{"compound": "reaction SiF3-SiH2F + HF (Si-Si cleavage, aqueous, Si cluster model)", "system": "3 extra explicit H2O, [etchant] = 1 M, associative alternative to the lowest pathway found", "method": "r2SCAN-D4/SMD//B3LYP-D4", "remark": "this method missed its lab check", "ΔG‡ at 25 °C (maximum rise in G from the reactants or any prior minimum) [kJ mol⁻¹]": 103.8}
{"compound": "breaking of the Si-N bond of the SiN_x model cluster SiF3-NHSi(NH2)3 by the HF/H3O⁺ pair in water", "system": "reactants plus 3 explicit H2O, preformed etchant complex conc. 1 M, associative mechanism", "method": "r2SCAN-D4/SMD//B3LYP-D4", "remark": "this method missed its lab check; ωB97M-V's Si-N barriers are far below those from measured etch rates", "ΔG‡ at 25 °C (maximum rise in G from the reactants or any prior minimum) [kJ mol⁻¹]": 32.3, "log10 of the per-bond transition state theory rate in s⁻¹ at 25 °C with 1 M preformed etchant complex": 7.1}